According to rVV10, ScSiSe3 (R-3) (remark: doubtful: two programs disagree under rVV10) has a hole mass (harmonic mean over directions) of 2.342 m_e.